Computed values

Sb3Te2(10-11) surface (#166), film thickness 10.9 Å; r2SCAN meta-GGA; surface energy: 0.26 J/m²
TeO3 (R-3c), (10-10) surface, 4.3 Å film; DFT (PBEsol) (remark: doubtful: the cells may differ in a second way, such as a distortion that only some of them made, so their differences needn't come from the stated change); conduction band minimum below the vacuum level: 7.39 eV
In4Ga4As3Sb5 (P1), S substituting for As (site 2 of 2), 1 in 6; r²SCAN+D3(BJ)+SOC (remark: doubtful); substitution energy E_sub: -0.16 eV
Sc3PdAl3Si2(10-10) surface (#189), film thickness 5.7 Å; WC (remark: doubtful: it includes the strain energy of another functional's geometry); surface energy: 1.65 J/m²
FeV2O4 (Fd-3m), Al substituting for Fe, 1 in 4; DFT (PBEsol); length of lattice vector a: 8.272 angstrom; average nearest-neighbor distance at the 4-coordinate dopant site: 1.793 angstrom; per-atom volume change ΔV/V0: -0.623 %
Ruddlesden-Popper Sr2TiO4 (I4/mmm), Cd substituting for Ti, 1 in 5; r2SCAN meta-GGA; net μ_spin per cell: 2 Bohr magnetons; maximum local spin moment: 0.319 Bohr magnetons
BaTiNiAs2(100) surface (#119), film thickness 10.0 Å; HSE06 hybrid DFT; work function φ: 3.71 eV
B5N4As (#44); r2SCAN meta-GGA; density of states N(E) averaged over approximately EF ± 0.4 eV: 0.016 states/eV per atom
ScIn2N3(010) surface (#71), film thickness 9.3 Å; HSE06 hybrid DFT; surface energy: 0.94 J/m²
Ba4Au2AsP (#10), Si on the P site (Si_P), 1 out of 4; DFT (PBEsol); substitution energy E_sub: 2.52 eV
TiVRuSn(110) surface (#216), film thickness 4.4 Å; HSE06 hybrid DFT; work function φ: 4.32 eV
MgZnGa4O8 (R3m); r2SCAN meta-GGA; length of lattice vector a: 5.878 angstrom; unit cell dimension c: 14.34 angstrom